Simulation summary

* pyrite-type CdS2: r2SCAN vibrational frequency with the highest IR intensity 145 cm^-1, highest infrared intensity among the vibrational modes 366 km/mol, total intensity of the IR-active modes 554 km/mol, frequency of the highest polar LO mode 240 cm^-1
* RbGdO2 (space group No. 166): r2SCAN and HSE06 vibrational frequency with the highest IR intensity 216 cm^-1, highest infrared intensity among the vibrational modes 2031 km/mol, total intensity of the IR-active modes 2626 km/mol, frequency of the highest polar LO mode 501 cm^-1
* Na2MgAlF7 (space group No. 74): r2SCAN vibrational frequency with the highest IR intensity 631 cm^-1, highest infrared intensity among the vibrational modes 376 km/mol, total intensity of the IR-active modes 2688 km/mol, frequency of the highest polar LO mode 727 cm^-1
* GaAl3N4 (space group No. 6): r2SCAN vibrational frequency with the highest IR intensity 605 cm^-1, highest infrared intensity among the vibrational modes 2087 km/mol, total intensity of the IR-active modes 8111 km/mol, frequency of the highest polar LO mode 884 cm^-1
* Ba4OBr6 (space group No. 186): r2SCAN+rVV10 and r2SCAN vibrational frequency with the highest IR intensity 315 cm^-1, highest infrared intensity among the vibrational modes 902 km/mol, total intensity of the IR-active modes 2217 km/mol, frequency of the highest polar LO mode 347 cm^-1
* AgCoInF6 (space group No. 163): r2SCAN+U and HSE06 vibrational frequency with the highest IR intensity 360 cm^-1, highest infrared intensity among the vibrational modes 582 km/mol, total intensity of the IR-active modes 1732 km/mol, frequency of the highest polar LO mode 499 cm^-1
* SrAgBiSe3 (space group P21/m): r2SCAN+rVV10 and r2SCAN vibrational frequency with the highest IR intensity 105 cm^-1, highest infrared intensity among the vibrational modes 407 km/mol, total intensity of the IR-active modes 1748 km/mol, frequency of the highest polar LO mode 184 cm^-1
* Ag2Cu2O3 (space group I41/amd): r2SCAN and PBEsol+U vibrational frequency with the highest IR intensity 481 cm^-1, highest infrared intensity among the vibrational modes 593 km/mol, total intensity of the IR-active modes 2172 km/mol, frequency of the highest polar LO mode 652 cm^-1
* BaYAuTe2S (space group No. 63): r2SCAN+rVV10 and r2SCAN vibrational frequency with the highest IR intensity 122 cm^-1, highest infrared intensity among the vibrational modes 392 km/mol, total intensity of the IR-active modes 1691 km/mol, frequency of the highest polar LO mode 246 cm^-1
* GdY15O24 (space group C2): r2SCAN and HSE06 vibrational frequency with the highest IR intensity 359 cm^-1, highest infrared intensity among the vibrational modes 4124 km/mol, total intensity of the IR-active modes 33579 km/mol, frequency of the highest polar LO mode 630 cm^-1
* AgRuF5 (space group No. 15): r2SCAN and HSE06 vibrational frequency with the highest IR intensity 598 cm^-1, highest infrared intensity among the vibrational modes 610 km/mol, total intensity of the IR-active modes 1907 km/mol, frequency of the highest polar LO mode 676 cm^-1
* PbBiVO5 (space group P-1): r2SCAN vibrational frequency with the highest IR intensity 734 cm^-1, highest infrared intensity among the vibrational modes 1986 km/mol, total intensity of the IR-active modes 8385 km/mol, frequency of the highest polar LO mode 896 cm^-1
* AgTaO3 (space group R-3c): r2SCAN vibrational frequency with the highest IR intensity 45 cm^-1, highest infrared intensity among the vibrational modes 2129 km/mol, total intensity of the IR-active modes 9814 km/mol, frequency of the highest polar LO mode 769 cm^-1
* Ag2InGaS4 (space group No. 82): r2SCAN vibrational frequency with the highest IR intensity 290 cm^-1, highest infrared intensity among the vibrational modes 806 km/mol, total intensity of the IR-active modes 2158 km/mol, frequency of the highest polar LO mode 368 cm^-1
* LiAlB2O5 (space group No. 15): r2SCAN vibrational frequency with the highest IR intensity 1414 cm^-1, highest infrared intensity among the vibrational modes 1843 km/mol, total intensity of the IR-active modes 6837 km/mol, frequency of the highest polar LO mode 1563 cm^-1
* Sr3Ga3Ge2TaO14 (space group No. 150): r2SCAN vibrational frequency with the highest IR intensity 605 cm^-1, highest infrared intensity among the vibrational modes 1871 km/mol, total intensity of the IR-active modes 15450 km/mol, frequency of the highest polar LO mode 833 cm^-1